formula  symmetry  system  functional  remark  result
LaSnTe3  P4/nmm  -  DFT-PBEsol  -  formation energy -0.94 eV/atom
Ti₆CN₆  R3̄, rhombohedral  He interstitial  DFT-r2SCAN  -  binding energy of one added He atom -1.02 eV; volume that one added He atom takes up 2.3 Å³; change of the cell's net moment with one He atom added 0.00 μB
SiO₂ with ATO topology at 250 K and 6 bar  -  10% Kr, balance Ar, regeneration at 0.02 bar  VASP (PBE-D3)  -  working capacity 0.410 mmol/g
Si: the Si(001) surface with 1 B, 1 P, 1 Si and 1 H added, structure fe3f67  -  -  Ours   (PBEsol)  -  energy from the start -0.56 eV
PaAs  Fm3̄m, cubic  -  DFT-r2SCAN  -  formation energy -1.21 eV/atom
BaW₂S₇  C2, monoclinic  -  r²SCAN+rVV10  -  volume 33.0 Å³/atom
La₂MgPd₂  P4/mbm, tetragonal  -  DFT-r2SCAN  -  formation energy -0.74 eV/atom
In3SnI5  P-3m1  -  r²SCAN+rVV10  -  volume 41.4 Å³/atom
h⁺ in SnO₂ (rutile) at +3% and −2% strain  -  -  Ours   (PBEsol+U)  -  self-trapping energy 1.10 eV; hopping barrier 0.506 eV; optical depth 2.59 eV
Tl₈Si₃Te₃Se₇  P1, triclinic  -  HSE06+D3  -  formation energy -0.41 eV/atom
HO–Si–Si(NH)–F surface dimer  -  -  VASP (PBE, initial state)  -  O 1s shift -0.09 eV; Si 2p shift of the right atom 0.70 eV
Tl₂CuRhCl₆  I4/m, tetragonal  -  DFT-r2SCAN  -  formation energy -0.95 eV/atom
ZrPtZn2  Fm-3m  (111) surface  DFT-r2SCAN  -  surface energy 1.77 J/m2
ThCr2Si2-type NdIr₂Si₂  -  -  DFT-r2SCAN  4f moments left out  net magnetic moment 0.00 μB/atom
MgNiO₃  R3̄, rhombohedral  -  r²SCAN+U  -  density 4.68 g/cm³
(001)-oriented LaRhGe₂ surface  Cmcm, orthorhombic  -  DFT-r2SCAN  -  work function 3.86 eV